First-principles data

Calculations on Zr2SiGeO8 (Pmma) with r2SCAN yield a volume per atom of 10.7 Å^3/atom.